Calculated properties

Formula & Space group & Method & Remark & net spin moment [μB per atom] \\
\hline
Nd$_{2}$Cd$_{6}$S$_{9}$ (neodymium cadmium sulfide) & P31m, no. 157 & r²SCAN & 4f moments left out & 0.00 \\
Sn$_{3}$S$_{5}$ (tin sulfide) & R3m, no. 160 & HSE06+D3 & - & 0.00 \\
B$_{6}$LiSi$_{7}$ & Cmce, no. 64 & r²SCAN & - & 0.00 \\
Cs$_{8}$RbAuO (cesium rubidium gold oxide) & Cmcm, no. 63 & r²SCAN & the magnetic order is undecided & 0.04 \\
Ga$_{8}$Sn$_{3}$Te$_{17}$ (gallium tin telluride) & Pm, no. 6 & r²SCAN+rVV10 & - & 0.00 \\
Hg$_{5}$Zn$_{7}$S$_{12}$ (mercury zinc sulfide) & I-4, no. 82 & r²SCANh & - & 0.00 \\
K$_{5}$SnP$_{3}$ (potassium tin phosphide) & P2$_{1}$/c, no. 14 & r²SCAN+rVV10 & - & 0.00 \\
intermetallic Ta$_{2}$OsIr$_{3}$Zn$_{2}$ & P4$_{2}$/nnm, no. 134 & r²SCAN & - & 0.00 \\
Mo$_{2}$S$_{3}$ (molybdenum sesquisulfide) & P-1, no. 2 & r²SCAN+rVV10 & - & 0.00 \\
B$_{2}$O$_{3}$ (boron oxide) & I2$_{1}$3, no. 199 & r²SCAN & - & 0.00 \\
ScAlO3 & C2/m & r²SCAN & - & 0.00 \\
ZrSnO$_{3}$ (zirconium tin oxide) & R-3, no. 148 & MS2 & - & 0.00 \\
Li$_{2}$GeS$_{3}$ (lithium metathiogermanate) & Imm2, no. 44 & r²SCAN+rVV10 & - & 0.00 \\
BePt$_{2}$O$_{5}$ (beryllium platinum oxide) & Cmcm, no. 63 & HSE & - & 0.00 \\
CuIn$_{2}$AsS$_{2}$ & I$\bar{4}$m2 & r²SCAN & - & 0.00 \\
intermetallic Rb$_{2}$Ag$_{5}$Au$_{5}$ & Pmmm, no. 47 & r²SCAN & - & 0.00 \\
O$_{4}$SeZr & P2$_{1}$2$_{1}$2$_{1}$, no. 19 & r²SCAN+D4 & - & 0.00 \\
In$_{4}$Ta$_{4}$MoSe$_{10}$ (indium tantalum molybdenum selenide) & Amm2, no. 38 & rev-vdW-DF2 & - & 0.00 \\
KScMo3O8 & P63mc & r²SCAN+U & - & 0.00 \\
BiLaMgO$_{6}$Si & P2$_{1}$, no. 4 & r²SCAN & - & 0.00 \\
Hg$_{3}$I$_{4}$Te & Cc, no. 9 & r²SCAN+rVV10 & - & 0.00 \\
MgPtAs$_{6}$ (magnesium platinum arsenide) & R-3, no. 148 & r²SCAN & - & 0.00 \\
Pt3TeSe2 & P-3m1 & rev-vdW-DF2 & - & 0.00 \\
W$_{3}$C (tritungsten carbide) & R-3c, no. 167 & r²SCAN & - & 0.00 \\